amorphous InGaZnO4, O atom (bonded to 1 Ga and 3 Zn; 3.77 Å from the defect) at an O vacancy (charge 0; the missing O was bonded to 2 In, 1 Ga and 1 Zn; nearest metals In at 1.8 Å, Zn at 1.9 Å, Ga at 2.2 Å, In at 2.7 Å and Zn at 3.2 Å) by r²SCAN (remark: not checked against measurements; a learned potential made the glass; with the core hole its sign may differ) -> initial-state O 1s binding-energy shift (relative to its element's mean in the defect-free film) 0.17 eV, initial-state O 1s binding-energy shift (relative to the same atom without the defect) -0.01 eV